W3MoN4 [Cm] by PET-OMAD-S (machine-learned potential) -> volume 10.0 Å³ per atom
Ta5WMo4 [P4/mmm] by EAM (force field) -> volume 16.7 Å³ per atom